Q: What does LDA give for the antipolar Pbca phase of Hf₀.₅Zr₀.₅O₂ (in-plane lattice fixed to the polar phase's (101) plane at 0% biaxial strain, most stable orientation of this phase, one Hf₁₆Zr₁₆O₆₄ special quasirandom structure) (remark: not checked against measurements)?
A: The relative energy with respect to the ferroelectric Pca2_1 film is -14.8 meV per formula unit.

Task: estimate the PBEsol result for Sr-doped tetragonal (P42/nmc) Hf₀.₅Zr₀.₅O₂ with Sr on 6.25% of cation sites and compensating vacancies on 3.12% of O sites (in-plane lattice fixed to the polar phase's (001) plane at -2% biaxial strain, most stable orientation of this phase, one Hf₁₅Zr₁₅Sr₂O₆₂ special quasirandom structure) (remark: the same calculation in r2SCAN+rVV10 missed its lab check; the tetragonal cell is distorted, and is tetragonal only on average).
Answer: relative energy with respect to the ferroelectric Pca2_1 film -22.7 meV per formula unit

Task: estimate the r2SCAN result for the antipolar Pbca phase of ZrO₂ with Gd substituted on 12.5% of the cation sites and 3.12% of the O sites vacant for charge compensation (in-plane lattice fixed to the polar phase's (111) plane at 0% biaxial strain, most stable orientation of this phase, one Zr₂₈Gd₄O₆₂ special quasirandom structure) (remark: not checked against measurements; a more distorted form of the stress-free polar phase is lower).
Answer: relative energy with respect to the ferroelectric Pca2_1 film -14.0 meV per formula unit

Q: What does PBEsol give for centrosymmetric orthorhombic (Pbcn) HfO₂ with Nd dopants on 6.25% of the metal sites and dopant-compensating vacancies on 1.56% of the O sites (in-plane lattice fixed to the polar phase's (111) plane at +2% biaxial strain, most stable orientation of this phase, one Hf₃₀Nd₂O₆₃ special quasirandom structure) (remark: not checked against measurements)?
A: The relative energy with respect to the ferroelectric Pca2_1 film is 47.5 meV per formula unit.

Q: What does r2SCAN give for polar orthorhombic (Pca21) ZrO2 with Ce on 12.5% of the cation sites (clamped to the polar phase's (111) plane at 0% biaxial strain, in its own lowest orientation, one quasi-random Zr28Ce4O64 cell) (remark: not checked against measurements)?
A: The relative energy with respect to the ferroelectric Pca2_1 film is 0.0 meV per formula unit.

Q: What does r2SCAN give for Ba-doped tetragonal (P42/nmc) Hf₀.₅Zr₀.₅O₂ with Ba on 3.12% of cation sites and compensating vacancies on 1.56% of O sites (in-plane lattice fixed to the polar phase's (111) plane at +2% biaxial strain, most stable orientation of this phase, one Zr₁₆Hf₁₅BaO₆₃ special quasirandom structure) (remark: the same calculation in r2SCAN+rVV10 missed its lab check; the tetragonal cell is distorted, and is tetragonal only on average)?
A: The relative energy with respect to the ferroelectric Pca2_1 film is 36.8 meV per formula unit.

Q: What does LDA give for monoclinic (P21/c) ZrO2 with Ga on 12.5% of the cation sites and compensating vacancies on 3.12% of the O sites (clamped to the polar phase's (111) plane at 0% biaxial strain, in its own lowest orientation, one quasi-random Zr28Ga4O62 cell) (remark: not checked against measurements; the polar phase is strongly distorted; the monoclinic phase is strongly distorted)?
A: The relative energy with respect to the ferroelectric Pca2_1 film is 43.0 meV per formula unit.

Task: estimate the LDA result for In-doped tetragonal (P42/nmc) HfO₂ with In on 6.25% of cation sites and compensating vacancies on 1.56% of O sites (in-plane lattice fixed to the polar phase's (001) plane at -2% biaxial strain, most stable orientation of this phase, one Hf₃₀In₂O₆₃ special quasirandom structure) (remark: the same calculation in r2SCAN+rVV10 missed its lab check; the tetragonal cell is distorted, and is tetragonal only on average).
Answer: relative energy with respect to the ferroelectric Pca2_1 film 31.8 meV per formula unit

Task: estimate the PBEsol result for monoclinic (P21/c) Hf0.5Zr0.5O2 with Mg on 6.25% of the cation sites and compensating vacancies on 3.12% of the O sites (clamped to the polar phase's (001) plane at +2% biaxial strain, in its own lowest orientation, one quasi-random Hf15Zr15Mg2O62 cell) (remark: not checked against measurements).
Answer: relative energy with respect to the ferroelectric Pca2_1 film -86.2 meV per formula unit

Q: What does HSE06 on r2SCAN+rVV10 geometries give for Pca2₁ HfO₂ (epitaxially strained to the (101) plane of the polar phase at +3% biaxial strain, in its own lowest-energy orientation) (remark: not checked against measurements)?
A: The relative energy with respect to the ferroelectric Pca2_1 film is 0.0 meV per formula unit.

Task: estimate the PBEsol result for centrosymmetric orthorhombic (Pbcn) HfO₂ with Sc dopants on 6.25% of the metal sites and dopant-compensating vacancies on 1.56% of the O sites (in-plane lattice fixed to the polar phase's (111) plane at +3% biaxial strain, most stable orientation of this phase, one Hf₃₀Sc₂O₆₃ special quasirandom structure) (remark: not checked against measurements).
Answer: relative energy with respect to the ferroelectric Pca2_1 film 40.9 meV per formula unit

Q: What does PBEsol give for Ba-doped polar orthorhombic HfO₂ (Pca2₁) with Ba on 6.25% of cation sites and charge-compensating vacancies on 3.12% of O sites (in-plane lattice fixed to the polar phase's (111) plane at 0% biaxial strain, most stable orientation of this phase, one Hf₃₀Ba₂O₆₂ special quasirandom structure) (remark: not checked against measurements)?
A: The relative energy with respect to the ferroelectric Pca2_1 film is 0.0 meV per formula unit.

Q: What does r2SCAN+rVV10 give for Ce-doped polar orthorhombic HfO₂ (Pca2₁) with Ce on 12.5% of cation sites (in-plane lattice fixed to the polar phase's (111) plane at +2% biaxial strain, most stable orientation of this phase, one Hf₂₈Ce₄O₆₄ special quasirandom structure) (remark: not checked against measurements)?
A: The relative energy with respect to the ferroelectric Pca2_1 film is 0.0 meV per formula unit.

Q: What does HSE06 on r2SCAN+rVV10 geometries give for tetragonal (P42/nmc) ZrO2 (clamped to the polar phase's (011) plane at +2% biaxial strain, in its own lowest orientation) (remark: the same calculation in r2SCAN+rVV10 missed its lab check)?
A: The relative energy with respect to the ferroelectric Pca2_1 film is 40.9 meV per formula unit.

Q: What does r2SCAN give for the antipolar Pbca phase of Hf₀.₅Zr₀.₅O₂ with Ga substituted on 12.5% of the cation sites and 3.12% of the O sites vacant for charge compensation (in-plane lattice fixed to the polar phase's (001) plane at -2% biaxial strain, most stable orientation of this phase, one Hf₁₄Zr₁₄Ga₄O₆₂ special quasirandom structure) (remark: not checked against measurements)?
A: The relative energy with respect to the ferroelectric Pca2_1 film is 4.9 meV per formula unit.

Task: estimate the LDA result for Ga-doped polar orthorhombic ZrO₂ (Pca2₁) with Ga on 6.25% of cation sites and charge-compensating vacancies on 1.56% of O sites (in-plane lattice fixed to the polar phase's (001) plane at +3% biaxial strain, most stable orientation of this phase, one Zr₃₀Ga₂O₆₃ special quasirandom structure) (remark: not checked against measurements; the polar phase is strongly distorted).
Answer: relative energy with respect to the ferroelectric Pca2_1 film -17.1 meV per formula unit